Simulation summary

r2SCAN run on ScTa5 (space group P-62m) finished: resistivity times mean free path, ρλ (along c) = 8.707 10⁻¹⁶ Ω m²